Calculated properties

Within r2SCAN+D4, a neutral vacant P site in orthorhombic Ga₃InPAs₃ (#25) (32-atom supercell, referenced to the pure elements) is found to have a ΔEf of 3.04 eV.

A (010) film of CuGeSiP₃ (approximately 8 Å thick, indexed in the unit cell of the ordered structure) was studied in DFT-r2SCAN, where its ionisation energy equals 5.29 eV.